## amorphous Ga-Zn mixed oxide with a molar Ga-to-Zn ratio of 1:1, O atom (bonded to 1 Ga and 2 Zn; 3.08 Å from the defect) at an O vacancy (charge 0; the missing O was bonded to 1 Ga and 3 Zn; nearest metals Zn at 1.6 Å, Ga at 1.6 Å, Zn at 1.8 Å, Ga at 3.0 Å and Zn at 3.0 Å)
LAK on r²SCAN geometries results
remark: such values missed their lab check; a learned potential made the glass
¹⁷O quadrupole coupling constant (C_Q): -5.63 MHz

## lanthanum-doped HfO₂ in the polar Pca2_1 phase, La on 6.25% of cation sites with compensating V_O on 1.56% of O sites, (111) film at +1% biaxial strain, one quasi-random Hf30La2O63 cell, uniform polarization reversal with oxygen crossing the cation planes, through Pbcm
r²SCAN+rVV10 results
anion switching displacement relative to the cations (mean): 0.719 Å
path-averaged effective charge of an anion: -2.04 e

## amorphous SiO₂ surface with 4.1 OH nm⁻², etch step (*O)2Si(OH)2 + HF(g) + H2O(g) → (*O)SiF(OH)2 + *OH + H2O(g) (HF breaking the Si-O back bond, with H2O as the proton's relay), at a site where one Si atom starts bonded to O at 1.60, O at 1.63, O at 1.64, O at 1.64 Å, 1.45 nm² cell
ωB97M-V//r²SCAN+rVV10 results
remark: r2SCAN+rVV10 missed its lab check on barriers; a better way to the gas may need less; one patch of a glass that a learned potential made; one site of one small amorphous model; the surface is metastable, as it has a lower form
effective barrier including desorption, defined as the largest rise from any state to a later state: 0.82 eV

## cubic CoSi₂ (#225), (111) cleavage with B occupying interstitial sites on the fracture plane, fluorite-type structure, 2.05 B per nm² or 1 per 4 primitive cells of the plane, neutral cell, cut between atomic planes 1.53 Å apart, with Si outermost on both sides
PBEsol on rescaled r²SCAN geometries results
remark: not checked against measurements
change in the work of rigid separation from the pure host value, per boron atom: -0.68 eV
critical stress σc for rigid cleavage, estimated at the r²SCAN peak-stress opening: 26.8 GPa
relative change in cohesive strength vs. the pure crystal (estimated at the r2SCAN peak-stress separation): -8.1 %

## the aqueous cleavage of the Si-O bond of SiF3-OSi(OH)3 (a cluster model of SiO2) by HF, 6 further explicit waters, etchant at 1 mol/L, associative path
PBE0-D3(BJ)/SMD//B3LYP-D4 results
remark: this method missed its lab check
Gibbs free energy barrier at 25 °C (largest rise from the reactants or any preceding minimum): 33.1 kJ/mol
log10 k (Eyring, per bond, k in s⁻¹, 25 °C, 1 M etchant): 7.0

## freestanding (011)-oriented ZrO₂ thin film 8 cation layers thick, cut from the ferroelectric orthorhombic Pca2_1 phase, polar axis c, 1×2 cell, with 1 × (F⁻ added on the positive face and O replaced by F on the negative face) per 76 Å² cell
r²SCAN+rVV10 results
remark: not checked against measurements; includes the effect of the field from its faces' net charge; the bare film is only metastable; it may have no barrier to the lower form; only metastable
formation energy per surface charge pair from the bare film and HF, with H₂O as byproduct (negative values are favorable): -4.562 eV

## 4H-SiC (P63mc), Au on Si's site, 4H polytype, charge +1, spin 1, on the hexagonal site of Si, about Cs symmetry, nucleus: C with 3 Si at 1.86 Å and 1 Au at 2.14 Å, with the most spin
r²SCAN on HSE06 geometries results
remark: the ground state is unsure
spin-up minus spin-down electron count in the atom's Voronoi cell: 0.373 electrons

## reaction CH₃C(O)₂CHC(CH₂)O* + O* → CH₃C(O)₂CHC(CH)O* + OH* on the Rh(100) surface
r²SCAN+rVV10//rev-vdW-DF2 results
remark: not checked against measurements
reaction energy for separately adsorbed reactants and products: 0.33 eV

## F diffusion along the Σ3 (111)[1-10] symmetric tilt grain boundary in fcc Al
RPBE results
remark: the same calculation in r2SCAN missed its lab check
E_seg relative to the most stable bulk Al site (negative = bound): -0.07 eV

## amorphous Ga-Zn mixed oxide with a molar Ga-to-Zn ratio of 1:2, O atom (bonded to 1 Ga and 3 Zn; 2.79 Å from the defect) at interstitial H (charge -1; as a hydroxyl; nearest metals Zn at 2.3 Å, Zn at 2.4 Å, Zn at 2.4 Å, Zn at 2.7 Å and Ga at 2.9 Å)
HSE06 on r²SCAN geometries results
remark: such values missed their lab check; a learned potential made the glass; it may ionize in a larger cell; metals trap two of the electrons, and in HSE06 such forms are almost never as stable as charge +1; includes a lasting rearrangement of the glass
¹⁷O quadrupole coupling constant (C_Q): -1.25 MHz

## diffusion of the interstitial H along the Σ13 (510)[001] symmetric tilt grain boundary in rock-salt TiN
DFT (r2SCAN) results
remark: not checked against measurements; a path might leave an antisite behind
lowest-direction migration energy relative to bulk: 0.59 eV

## Cu(111) without adsorbates, one impact of a neutral 5 eV F atom, incident along the normal, on a line that passes 0.71 Å from Cu at the top and 1.90 Å from Cu at the top, slab at 0 K
r²SCAN molecular dynamics results
remark: one trajectory, not a mean
max. F depth relative to the highest host atom (positive below, negative above): -1.02 Å
minimum projectile–Cu distance along the trajectory: 1.36 Å

## Al vacancy near the interface of pseudomorphic Al₀.₅Ga₀.₅N on GaN(0001), 4.1 Å into the Al0.5Ga0.5N from interface 1, the Ga face, (0001), of GaN against Al0.5Ga0.5N, at a site bonded to 4 N
HISS results
remark: one site in one model; the defect moves or rebonds away from this site; a broken-symmetry spin state; the same calculation in HSE06 missed its lab check
Hubbard U of the defect level, U_eff, with q = +1 as the middle charge state: 0.92 eV

## amorphous In-Zn oxide (In:Zn = 5:1), O atom (bonded to 4 In; 2.99 Å from the defect) at an O vacancy with one H 2.3 Å away (charge -1; as H on metal; the missing O was bonded to 1 In and 2 Zn; the metals nearest to the vacant site are Zn at 1.5 Å, Zn at 1.6 Å, In at 1.8 Å, In at 3.0 Å and In at 3.7 Å)
DFT (r2SCAN) results
remark: such values missed their lab check; a learned potential made the glass; it may ionize in a larger cell; metals trap two of the electrons, and in HSE06 such forms are almost never as stable as charge +1
¹⁷O quadrupole coupling constant (C_Q): -1.12 MHz
ηQ: 0.26

## protonolysis reaction Co(CH₂CHCH₂)(CO)₃ + CH₃CH(CH₃)OH → Co(CH₃CH(CH₃)O)(CO)₃ + CH₃CHCH₂ in the gas phase
ωB97M-V//ωB97X-D3(BJ) results
Eckart transmission coefficient κ at 100 °C (highest TS, triplet pathway): 2.7
Eckart transmission coefficient κ at 200 °C (highest TS, triplet pathway): 1.8
Eckart transmission coefficient κ at 300 °C (highest TS, triplet pathway): 1.5
Eckart transmission coefficient κ at 400 °C (highest TS, triplet pathway): 1.3

## NiAl3 (Pnma), cleavage on the (001) plane, cementite-type structure, axes c < a < b, cut between atomic planes 1.10 Å apart, with Al outermost on both sides
DFT (r2SCAN) results
remark: not checked against measurements
ideal work of separation to form two surfaces relaxed with (1×1) periodicity: 2.92 J/m^2
unrelaxed work of separation (both surfaces combined): 3.20 J/m^2
σ_max of the rigid traction–separation curve: 21.4 GPa
separation δ at maximum traction: 0.54 Å
unrelaxed cleavage energy per broken bond: 0.48 eV

## hydroxylated monoclinic HfO2(-111), with 2.3 terminal OH and 2.3 bridging OH per nm², band of the Ta-Cl stretch of Cl bonded to Ta (one mode per cell) at the reacting site after the step O-H* + TaCl5 → O-TaCl4* + HCl, 1.3 nm² cell
DFT (PBEsol) results
remark: not checked against measurements; the product may have lower forms; rough, from few k-points
total in-plane IR intensity per cell (both components added): 76 km/mol

## H* release from Mo((CH₃)₃CN)2(N(CH₃)₂)2* to form Mo((CH₃)₃CN)2(CH₃NCH₂)(N(CH₃)₂)* on Mo(110) bearing a coadsorbed B layer of 24.0 atoms per nm², 1.75 nm² cell
harmonic transition-state theory on optB88-vdW//rev-vdW-DF2 results
remark: the same calculation in rev-vdW-DF2 missed its lab check on clean surfaces' barriers; the search may have missed a lower arrangement of the layer
log₁₀ of the forward rate constant kf (s⁻¹) at 200 °C: 5.6
log₁₀ of the forward rate constant kf (s⁻¹) at 300 °C: 7.1
log₁₀ of the forward rate constant kf (s⁻¹) at 400 °C: 8.1

## wurtzite ZnO with Li on 8.33% of the cation sites and Y on 8.33% of the cation sites, stress-free, one quasi-random Zn40Li4Y4O48 cell, single domain
DFT (PBEsol) results
remark: not checked against measurements
elastic stiffness C11: 172 GPa
elastic stiffness C12: 105 GPa
elastic stiffness C13: 93 GPa
elastic stiffness C33: 155 GPa
elastic stiffness C44: 33 GPa

## reaction Ru(C2H5)Cp(CO)2* → RuCp(CO)2* + C2H5* on Ru(0001) precovered with 5.0 C2H5 per nm², 1.59 nm² cell
optB88-vdW//rev-vdW-DF2 results
remark: the same calculation in rev-vdW-DF2 missed its lab check on clean surfaces' barriers; the layer rearranges into a higher form than its reference, and a lower one may exist; the search may have missed a lower arrangement of the layer; any barrier to entering the layer is left out
transition-state level on the energy profile, with the gas-phase reactant as zero: -0.59 eV

## cubic W (#223), A15 structure, in shear on (011) along [100], other stresses relaxed
DFT (r2SCAN) results
modulus of rigidity at low strain: 108 GPa

## wurtzite AlN with 16.7% Zn and 16.7% Si on the cation sublattice, (0001) film at -3% biaxial strain, one quasi-random Al32Zn8Si8N48 cell, uniform polarization reversal through the layered hexagonal structure
DFT (PBEsol) results
remark: not checked against measurements
polarisation switching barrier: 658.0 meV per formula unit
reaction energy of polarization switching, E_final − E_initial, without dopant rearrangement: 0.6 meV per formula unit
half the switched polarization along c: 151.9 μC/cm²

## AlN, substitutional gold impurity at the aluminum site (AuAl), charge +2, spin 1, about C3v symmetry
r²SCAN on HSE06 geometries results
spin population summed over all Al atoms: 0.05 electrons
spin population summed over all Au atoms: 0.44 electrons
spin population summed over all N atoms: 1.51 electrons

## sapphire (Al₂O₃), zinc–copper complex (Zn(Al)–Cuᵢ), charge 0, atom: Cu with 6 O at 2.00 to 2.14 Å and 2 Al at 2.17 to 2.31 Å, part of the defect
HSE06 ΔSCF on r²SCAN geometries results
remark: such values missed their lab check, which had only other elements
Cu 2p core-level binding energy shift relative to substitutional Cu on the Al site in charge state -2: 2.49 eV

## substitutional B on the C site with added H near the SiO₂/4H-SiC{0001} interface, 3.8 Å into the 4H-SiC from interface 1, the Si face, (0001), of 4H-SiC against SiO2
hybrid DFT (HSE06) results
remark: one site in one model; the passivant doesn't stay bonded at the defect; not checked against measurements
energy to release H into an interstitial site 7.0 Å into 4H-SiC, Fermi level at the 4H-SiC conduction-band minimum: -0.43 eV

## gaseous Ir(PH3), name: (phosphine)iridium
binary-encounter-Bethe (BEB) theory on G0W0 levels//ωB97X-D3(BJ) results
remark: not checked against measurements
total ionization cross section at an incident electron energy of 50 eV: 14.4 Å²
total ionization cross section at an incident electron energy of 70 eV: 14.4 Å²
total ionization cross section at an incident electron energy of 100 eV: 13.5 Å²
total ionization cross section at an incident electron energy of 200 eV: 10.3 Å²
total ionization cross section at an incident electron energy of 500 eV: 5.88 Å²
total ionization cross section at an incident electron energy of 1000 eV: 3.52 Å²

## H:MgZnO₂ (Pmc2₁) at [H] = 6.6×10²⁰ cm⁻³, i.e. 1.56% of the O sites, ordered alloy, periodic array of neutral dopants, site beside 2 Mg and 2 Zn, at the undoped r2SCAN lattice, site symmetry m, no spin-orbit coupling
LAK on r²SCAN geometries results
remark: the same calculation in HSE06 missed its lab check; another form is close in energy, and other methods may prefer it; the Fermi level is uncertain
EF relative to the VB edge: 3.576 eV
shift of the absorption edge to higher energy: 0.727 eV

## Cl-covered Ge(001)-2×1, reaction P(SiH3)3(g) + Cl* → P(SiH3)2* + SiH3Cl(g) (exchange with a surface group; the two bonds swap partners) at a surface Ge atom, 2.56 nm² cell
HSE06-D3(BJ)//r²SCAN+rVV10 results
remark: not checked against measurements; includes a rearrangement after desorption
energetic span of the reaction path, desorption included (largest rise from any state to a later one): 0.49 eV

## t-Hf₀.₅Zr₀.₅O₂:Tm (P42/nmc) with 6.25% Tm on the cation sublattice and 1.56% charge-compensating V_O on the O sublattice, stress-free, one quasi-random Hf15Zr15Tm2O63 cell
hybrid DFT (HSE06) results
remark: not checked against measurements
smallest pseudocubic lattice constant: 5.081 Å
bpc (apc ≤ bpc ≤ cpc): 5.087 Å
maximum pseudocubic lattice parameter: 5.172 Å

## diffusion of the pair of substitutional Si and a vacancy on Ru sites along the Σ3 (111)[11̄0] symmetric tilt grain boundary in CsCl-type RuAl
DFT (r2SCAN) results
remark: not checked against measurements; the defect's lowest form includes an antisite, and might come apart; a path might leave an antisite behind
Em along [11̄0]: 1.92 eV
Em along [112̄]: 1.92 eV

## single vanadium adatom on the clean (001) face of tetragonal W₂N isostructural with β-Mo₂N
RPBE results
remark: the same calculation in r2SCAN+rVV10 missed its lab check on metal adatoms; the adatom is metastable, as it's lower once it enters or rearranges the surface; functionals disagree on its spin; the surface is metastable, as it has a lower form
E_ads (vs. isolated atom, negative = bound): -3.544 eV

## amorphous Si₄₀O₇₀ (SiOₓ, x = 1.75), reaction Si-O + HCl → Si-Cl + H-O of one molecule with one Si-O bond, at one 1.63 Å bond picked as typical, with the attacked Si bonded to 4 O, and the leaving O to 2 Si at an angle of 137° to the bond, at the transition state
r²SCAN+rVV10 results
remark: the glass is a bond-switching model
Bader effective charge of the Si being attacked: 3.20 e
net Bader charge on the departing O: -1.54 e
Bader charge of the chlorine from the molecule: -0.70 e
Bader effective charge of the H atom that undergoes transfer: 0.65 e